First-principles data

titanium orthosilicate (space group I4_1md, no. 109); GGA-PBEsol (remark: doubtful: the cell and its end members may not have kept one structure); enthalpy of mixing ΔH_mix from the P42/mnm end members TiO2 and SiO2 77.40 meV/atom